DFT results

Crystal & Space group & Theory & Formation energy [eV per atom] \\
\hline
Ca-Y-Au compound Ca$_{4}$YAu$_{5}$ & P4/mmm, #123 & r2SCAN & -0.8 \\
lanthanum copper magnesium sulfide LaCuMg$_{2}$S$_{4}$ & Cmcm, #63 & r2SCAN & -1.6 \\
AsHoO & Imm2, #44 & r2SCAN & -2.6 \\
thallium zirconium selenide Tl$_{2}$ZrSe$_{3}$ & P2$_{1}$/m, #11 & r2SCAN+rVV10 & -1.1 \\
strontium yttrium silver sulfide Sr$_{2}$YAgS$_{4}$ & P2/m, #10 & r2SCAN & -1.9 \\
RbTbTe4 & P4/nbm, tetragonal & r2SCAN+rVV10 & -1.1 \\
Ga$_{2}$O$_{7}$Rb$_{2}$Sb$_{2}$ & P$\bar{3}$m1, #164 & r2SCAN & -1.9 \\
rubidium lithium osmium oxide Rb$_{3}$LiOsO$_{4}$ & C2/c, #15 & r2SCAN & -1.5 \\
calcium platinum germanide Ca$_{3}$Pt$_{4}$Ge$_{4}$ & Immm, #71 & r2SCAN & -0.9 \\
sodium lead hafnium chloride Na$_{2}$PbHfCl$_{8}$ & P2/m, #10 & r2SCAN+rVV10 & -2.0 \\
barium rhodium phosphide BaRh$_{12}$P$_{6}$ & R$\bar{3}$m, #166 & r2SCAN & -0.8 \\
calcium manganese vanadium oxide Ca$_{3}$Mn$_{2}$V$_{3}$O$_{12}$ & Ia$\bar{3}$d, #230 & r2SCAN+U & -2.8 \\
Tl5PaS6 & C2/m & r2SCAN+rVV10 & -0.8 \\
copper zinc tantalum oxide CuZn$_{2}$Ta$_{2}$O$_{8}$ & C2/c, #15 & r2SCAN & -2.3 \\
C25H35NO4 & P1 & r2SCAN+rVV10 & -0.2 \\
Hf2TiNbN & P4/mmm & r2SCAN & -0.8 \\
CmSi$_{3}$N$_{5}$ & P2$_{1}$2$_{1}$2$_{1}$, #19 & r2SCAN & -1.4 \\
Y-Pd-Zn-Ga compound Y$_{2}$Pd$_{4}$ZnGa$_{3}$ & P$\bar{4}$m2, #115 & r2SCAN & -0.8 \\
Ti-V-Fe compound TiVFe & Cmcm, #63 & r2SCAN & -0.1 \\
At$_{4}$K$_{2}$Te & I4/mmm, #139 & r2SCAN+rVV10 & -0.8 \\
Ti-Ni-Rh compound Ti$_{3}$Ni$_{2}$Rh & P4/mmm, #123 & r2SCAN & -0.5 \\
Rb2PbP2S6 & R-3m & r2SCAN+rVV10 & -0.8 \\
potassium calcium lead bromide K$_{2}$CaPbBr$_{6}$ & P2$_{1}$/c, #14 & r2SCAN+rVV10 & -1.8 \\
Sr-Ca-Zn compound SrCaZn & I4mm, #107 & r2SCAN & -0.1 \\
Mn5Ru & Cmmm & r2SCAN & -0.1 \\
Ba-Mg-In compound BaMg$_{2}$In$_{3}$ & P6$_{3}$/mmc, #194 & r2SCAN & -0.3 \\
CsAuTe3 & C2/c & r2SCAN+rVV10 & -0.5 \\
iridium aluminum silicide IrAlSi & Amm2, #38 & r2SCAN & -0.7 \\
MnFeIrGa & F-43m & r2SCAN & -0.3 \\
potassium sodium promethium bromide K$_{2}$NaPmBr$_{6}$ & P2$_{1}$/c, #14 & r2SCAN+rVV10 & -2.0 \\
Eu$_{2}$GeSe$_{4}$ & P2$_{1}$/m, #11 & r2SCAN+rVV10 & -1.5 \\
vanadium carbide V$_{3}$C & Pmmn, #59 & r2SCAN & -0.4 \\